First-principles data

Crystal; Space group; System; experimental value; Theory; Remark; Theoretical Eg [eV]
Sc3VO6; R3; -; -; r²SCAN; doubtful: the run may have ended in a false, metastable or unconverged electronic or spin state; 0.00
In2Al2PAs3; R3m; -; -; GGA-PBEsol; -; 0.48
Co-In compound Co5In3; Im-3m; -; -; HSE; -; 0.00
CdSe; P63/mmc; -; CdSe (phase not stated): band gap 1.74 eV (bulk material); HSE; -; 0.82
AlBi3Ga4P2; Cm; -; -; HSE12s; -; 0.00
ordered In0.5Al0.5As0.25Sb0.75; R3m; -; -; HISS+SOC; -; 0.39
Zn5S2SeTe2; R3m; +1% uniaxial strain along [1-100]; -; GW (G0W0 from PBEsol); -; 1.17
titanium indium silicide Ti2InSi; P4/mmm; -; -; HSE; -; 0.00
ordered Zr0.5Ti0.5Te2; C2/m; external pressure of 3 GPa; -; vdW-DF3-opt1; -; 0.00
ordered PbSe0.5S0.25Te0.25; Cm; -1% axial strain in the [001] direction; -; HSE; -; 0.88
La-Co-Ga compound LaCo4Ga; Cmmm; -; -; r²SCAN; -; 0.00
ordered YMn2Sn1.5Si0.5; Amm2; -; -; PBEsol+DMFT; not the ground state; 0.00
CaN2; I4/mmm; -; -; GAM; -; 0.00
ordered W0.25Mo0.75N; Cmm2; -; -; HSE; -; 0.00
Ge6PbSn; R3m; -; -; HSE; -; 0.00
chromium copper selenide CrCuSe4; P2/m; lattice fixed to that of CrAuSe4; -; GGA-PBEsol; -; 0.00
V-Cu-Al compound V2CuAl; I4/mmm; -; -; SCAN; -; 0.00
Mg-Cd-In-Bi compound MgCdInBi; Pmmm; -; -; HSE12s; -; 0.00
chalcopyrite silver indium sulfide; I-42d; (001) plane strained biaxially by -3%; unstrained AgInS2 (chalcopyrite, I-42d): band gap 1.87 eV (direct); B3PW91; -; 1.79
ZrNi4In; F-43m; -; -; HSE; -; 0.00
strontium oxide; P63mc; -; SrO (Fm-3m): band gap 5.8 eV; WC; -; 2.47
Zr-Ga-Bi compound Zr2GaBi3; P-4m2; -; -; HSE; -; 0.00
Ba2H2Se; I4/mmm; (100) plane strained biaxially by -1%; -; HSE; -; 2.93
ordered Ge0.125Si0.875; Pmm2; -; -; M11; -; 5.03
Cd2ZnS3; Imm2; -; -; HSE06@PBE; -; 2.32
ordered Cs0.5Rb0.5Te; Pmc21; -; -; DD-RSH-CAM; -; 2.28
ordered Zn0.25Cd0.75Te; R3m; -; -; r²SCAN0; -; 2.51
Ni3In2Ge; P6/mmm; -1.6% biaxial strain in the (11-20) plane; -; GGA-PBEsol; -; 0.00
rutile SnO2; P42/mnm; -2% biaxial strain in the (110) plane; unstrained SnO2 (P42/mnm): band gap 3.6 eV (0 K); RS-DDH; -; 3.76
lanthanum europium iron carbide LaEu3Fe4C4; I4mm; -; -; r²SCAN; -; 0.00
hafnium tantalum nitride HfTa2N; P4/nmm; -; -; HSE12s; -; 0.00
NiAgAl4; P4/mmm; -; -; HSE; -; 0.00